DFT results

We ran HSE06 on Na10CaIn8TiS20 (P2) and found that its net moment is 0.00 μB/atom. We ran r²SCAN+D4 on TeSe2 (P31) and found that its net moment is 0.00 μB/atom.